Crystal  Space group  Case  Theory  Result
TiRh7  Fm-3m  (110) biaxial strain, ε∥ = +2%, ε⊥ = 0  HSE06  ΔE vs. the undeformed cell 21.26 meV per atom; average in-plane normal stress (+ tensile, − compressive) 11.82 GPa
Pb5Mg2Se2Te5  R3m  (0001) plane strained biaxially by +0.5%  SevenNet-0 (machine-learned potential)  ΔE vs. the undeformed cell 0.261 meV per atom; average in-plane normal stress (+ tensile, − compressive) 0.268 GPa
Ti2Pt3Ni3  Pmmm  uniaxial strain ε = -0.5% along [010]  PBEsol  ΔE vs. the undeformed cell 0.302 meV per atom; σ_uniaxial (tensile > 0) -1.240 GPa
In4GaB2P7  Imm2  (010) plane strained biaxially by +2%  PET-MAD-S 1.6+D3(BJ) (machine-learned potential)  ΔE vs. the undeformed cell 7.551 meV per atom; average in-plane normal stress (+ tensile, − compressive) 2.935 GPa